{"compound": "BaCdP2O7", "space_group": "P-1", "system": "electrons", "method": "HSE06 with spin–orbit coupling", "thermoelectric power at 900 K and a carrier density of 1e+18 cm⁻³ [μV K⁻¹]": -567, "thermoelectric power at 900 K and a carrier density of 1e+19 cm⁻³ [μV K⁻¹]": -370, "thermoelectric power at 900 K and a carrier density of 1e+20 cm⁻³ [μV K⁻¹]": -184}